isotropic Eliashberg theory in PBEsol predicts that ullmannite-type PdSbS has an isotropic Eliashberg Tc of 0.5 K.
isotropic Eliashberg theory in PBEsol predicts that NbC (No. 194) has an isotropic Eliashberg Tc of 10.2 K. In experiments on NbC (Fm-3m), the superconducting temperature is 12 K.
isotropic Eliashberg theory in PBEsol predicts that Ti2CS MAX phase has an isotropic Eliashberg Tc of 0.0 K.
isotropic Eliashberg theory in PBEsol predicts that Mo2CH (No. 141) has an isotropic Eliashberg Tc of 10.7 K.